rhombohedral STaTe [R3m, No. 160] was studied in SCAN, where its DOS within ~0.2 eV of EF equals 0.936 states/eV per atom and its average Fermi velocity equals 2.185 10⁵ m/s. Within PBEsol, hexagonal Mg3Au intermetallic [P63/mmc, No. 194] ((0001)-plane biaxial strain: +0.8%) is found to have a DOS within ~0.2 eV of EF of 0.310 states/eV per atom, a strain energy per atom of 1.107 meV/atom and a mean biaxial stress (tension positive) of 1.196 GPa. Within AM05, Hf2Ti2CN3 [R3m] (+2% biaxial strain in the (0001) plane, other dimensions held) is found to have a DOS within ~0.2 eV of EF of 0.390 states/eV per atom. Within r2SCAN+rVV10, monoclinic GeMoSi3Ti3 [Pm, No. 6] ([100] axis strained by -3%, remaining dimensions unchanged) is found to have a DOS within ~0.2 eV of EF of 0.509 states/eV per atom. orthorhombic TaVS5 (tantalum vanadium sulfide) [Pmm2, No. 25] was studied in optB88-vdW, where its DOS within ~0.2 eV of EF equals 0.282 states/eV per atom. Within rev-vdW-DF2, monoclinic Li4Mg intermetallic [C2/m, No. 12] (+3% (001) biaxial strain, out-of-plane dimension fixed) is found to have a DOS within ~0.2 eV of EF of 0.489 states/eV per atom, a strain energy per atom of 4.496 meV/atom and a mean biaxial stress (tension positive) of 1.129 GPa. Within PBE+D3, tetragonal CuSnO2 (copper tin oxide) [P4mm, No. 99] (under uniaxial strain of +3% in the [100] direction) is found to have a DOS within ~0.2 eV of EF of 0.467 states/eV per atom and an average Fermi velocity of 3.243 10⁵ m/s. B2 nickel monoaluminide was studied in PBE, where its DOS within ~0.2 eV of EF equals 0.423 states/eV per atom, its average Fermi velocity equals 6.949 10⁵ m/s and its relative total energy (Amm2 phase taken as zero) equals -197.6 meV/atom. Within r2SCAN+rVV10, FeCo2MnNi4 [P-4m2] is found to have a DOS within ~0.2 eV of EF of 0.660 states/eV per atom, a spin polarisation in the vicinity of the Fermi level of -56.79 % and a maximum spin magnetic moment on a single atom of 3.441 μ_B. rhombohedral LiBiSe3 (lithium bismuth selenide) [R-3c, No. 167] was studied in PBE, where its DOS within ~0.2 eV of EF equals 0.604 states/eV per atom. PdTe2 [P-3m1] (at 4 GPa) was studied in LAK, where its DOS within ~0.2 eV of EF equals 0.473 states/eV per atom and its average Fermi velocity equals 6.943 10⁵ m/s. orthorhombic osmium diboride (12 GPa) was studied in r2SCAN, where its DOS within ~0.2 eV of EF equals 0.184 states/eV per atom and its melting temperature Tm equals 2316 K. In experiments on OsB2 (Pmmn) at ambient pressure, the melting point is 1870 °C. Within r2SCAN, NbN [P63mc] is found to have a DOS within ~0.2 eV of EF of 0.256 states/eV per atom and an average Fermi velocity of 3.191 10⁵ m/s. Within WC+SOC, SnGe [P3m1] (on the lattice of InSn) (remark: doubtful) is found to have a DOS within ~0.2 eV of EF of 0.506 states/eV per atom and an average Fermi velocity of 8.271 10⁵ m/s. monoclinic C3Si3Sn2 [Cm, No. 8] (under uniaxial strain of +0.75% in the [001] direction) was studied in SCAN, where its DOS within ~0.2 eV of EF equals 0.111 states/eV per atom. B2 rhodium aluminide was studied in LAK, where its DOS within ~0.2 eV of EF equals 0.238 states/eV per atom and its average Fermi velocity equals 6.041 10⁵ m/s. Within LAK, rhombohedral TaAl intermetallic [R-3m, No. 166] is found to have a DOS within ~0.2 eV of EF of 0.536 states/eV per atom and an average Fermi velocity of 5.182 10⁵ m/s. hexagonal HfSeTe [P-6m2, No. 187] was studied in LDA, where its DOS within ~0.2 eV of EF equals 0.306 states/eV per atom. PtNi3Si4 [R3] was studied in PBEsol, where its DOS within ~0.2 eV of EF equals 0.399 states/eV per atom. Within PBEsol, monoclinic CrTi2VC4 (chromium titanium vanadium carbide) [C2/m, No. 12] is found to have a DOS within ~0.2 eV of EF of 0.455 states/eV per atom. Within LAK, cubic NiFe intermetallic [Pm-3m, No. 221] (2.5 GPa) is found to have a DOS within ~0.2 eV of EF of 1.414 states/eV per atom, a spin polarisation in the vicinity of the Fermi level of -79.72 % and a maximum spin magnetic moment on a single atom of 3.222 μ_B. In experiments on Fe0.5Ni0.5 (alloy, Fm-3m) at ambient pressure, the ordered moment is 2.54 μB (single crystal, for Fe, 300 K, disordered, neutron scattering). TeMoSe6 [P4/mmm] was studied in PBE, where its DOS within ~0.2 eV of EF equals 0.718 states/eV per atom. Within r2SCAN, rock salt titanium nitride [Fm-3m, No. 225] is found to have a DOS within ~0.2 eV of EF of 0.395 states/eV per atom and an average Fermi velocity of 7.495 10⁵ m/s. MnHg2Ge2 [Fmmm] was studied in PBE (remark: not the ground state), where its DOS within ~0.2 eV of EF equals 0.368 states/eV per atom, its spin polarisation in the vicinity of the Fermi level equals 50.77 % and its maximum spin magnetic moment on a single atom equals 0.840 μ_B.